Computed values

Within rev-vdW-DF2, RhCl(PF₃)₂* dissociation into RhCl(PF₃)* and PF₃* on Al-precovered Rh(211) (5.6 Al/nm²) (slab cell with a surface area of 1.78 nm²) is found to have a r(Rh···P) of the scissile bond in the transition structure of 2.46 angstrom, a ν_imag of the transition state (magnitude, slab frozen) of 86 1/cm, a q_ads(TS), net Bader charge of -1.38 e and a zero-point vibrational energy correction to the forward reaction barrier of -0.03 eV.